| Compound | Case | Functional | Remark | Shortest bond from adsorbate Br to surface Ga [Å] | Largest change in Br-H bond length on adsorption [Å] |
|---|---|---|---|---|---|
| HBr on clean β-Ga2O3(010) | adsorbed as the whole molecule, 0.73 per square nanometre | r2SCAN+rVV10 | the surface is metastable, as it has a lower form; at best metastable, as a reacted form is lower in r2SCAN+rVV10 | 2.63 | 0.014 |